DFT results

cubic titanium carbide (TiC) (space group Fm-3m), V(C)⁰ / RPBE on r2SCAN geometries (remark: not checked against measurements) / formation energy (against diamond) 0.50 eV
Mo(CO)3 adsorbed on Mo(110) precovered with 11.4 O per nm², 1.75 nm² cell / RPBE//rev-vdW-DF2 (remark: the same calculation in rev-vdW-DF2 missed its lab check on clean surfaces; the layer rearranges into a higher form than its reference, and a lower one may exist; the layer has a lower arrangement that the search missed) / formation energy (against Mo(s), CH4(g), H2O(g) and H2(g)) 6.64 eV
MoONCl adsorbate on the mixed molybdenum/nitrogen termination of beta-Mo2N(001) / optB88-vdW//rev-vdW-DF2 (remark: the same calculation in rev-vdW-DF2 missed its lab check) / formation energy (against Mo(s), HCl(g), NH3(g), H2O(g) and H2(g)) -2.98 eV
Ir(C2H4) on Zn/Ir(111) at an Zn precoverage of 9.7 atoms/nm², surface cell area 1.03 nm² / RPBE//rev-vdW-DF2 (remark: the same calculation in rev-vdW-DF2 missed its lab check on clean surfaces) / formation energy (against Ir(s), CH4(g) and H2(g)) 1.86 eV / change in adsorption energy from the clean surface (positive if weaker) -0.63 eV
SiCl2N(C(CH3)(NCH3))(CH3) adsorbed on Sc/Si-terminated ScSi(010) (axes c < a < b) / optB88-vdW//rev-vdW-DF2 (remark: the same calculation in rev-vdW-DF2 missed its lab check) / formation energy (against CH4(g), NH3(g), SiH4(g), HCl(g) and H2(g)) -0.75 eV
an N vacancy near the interface of amorphous Al2O3 on amorphous Si3N4, 0.2 Å into the amorphous Si3N4 from interface 2, at a site bonded to 2 Al + 2 Si, Fermi level at the VBM of amorphous Si3N4, against N2 molecules / HSE06 (remark: one site in one model; not checked against measurements) / formation energy (charge +1) 2.23 eV / formation energy (charge 0) 3.88 eV / formation energy (charge -1) 6.10 eV
a C vacancy near the interface of SiO2 on 4H-SiC(11-20), 2.2 Å into the 4H-SiC from interface 2, at a site bonded to 4 Si, Fermi level at the VBM of 4H-SiC, against graphite / HISS (remark: one site in one model; not checked against measurements) / formation energy (charge -2) 9.64 eV
substitutional N at the O site in a-InGaZnO with In:Ga:Zn = 4:1:1, O site, d(In–O) = 2.11, 2.11, 2.11 Å in the defect-free cell, E_F = E_CBM, chemical potentials from ½N2 and ½O2 / HISS (remark: a learned potential made the glass; not checked against measurements, and a related check on crystals missed; a single hole may be bound too weakly; one site in one model; may include the glass's own relaxation) / formation energy (charge 0) 4.80 eV
amorphous indium gallium zinc oxide (In:Ga:Zn = 3:2:1 in atomic ratio) with interstitial oxygen, at a site where it rests at charge 0 as a peroxide ion, with O bonded to Ga at 1.91 Å, In at 2.16 Å, and O bonded to Zn at 1.98 Å, Ga at 2.01 Å, Fermi level at the conduction band minimum, against ½O2 / HISS (remark: a learned potential made the glass; not checked against measurements, and a related check on crystals missed; one site in one model) / formation energy (charge 0) 0.63 eV / formation energy (charge -2) -1.92 eV
fluorine interstitial (F_i) in amorphous In-Zn oxide with In:Zn = 1:2, site occupied as fluoride at defect charge -1, Zn cations 2.00, 2.35 and 2.36 Å from F, electron chemical potential at the CBM, ½F2 reference state / HSE06 (remark: a learned potential made the glass; not checked against measurements; one site in one model) / formation energy (charge -1) -3.16 eV
F on O's site in amorphous In-Zn oxide (In:Zn = 1:3), at an O site originally bonded to Zn at 1.95 Å, Zn at 1.99 Å, Zn at 2.04 Å, In at 2.08 Å, Fermi level at the conduction band minimum, against ½F2 and ½O2 / HISS (remark: a learned potential made the glass; not checked against measurements; one site in one model; may include the glass's own relaxation; the ion has left its site, so it's more like an interstitial near a neutral vacancy) / formation energy (charge -1) 0.23 eV
O vacancy near the amorphous SiO2/amorphous InGaZnO4 interface, 2-coordinated site (all Si) in a-SiO2, 5.6 Å away from interface 2, E_F at the top of the a-InGaZnO4 valence band, μ set by molecular O2 / HSE06 (remark: one site in one model; not checked against measurements) / formation energy (charge +1) 4.12 eV / formation energy (charge 0) 4.76 eV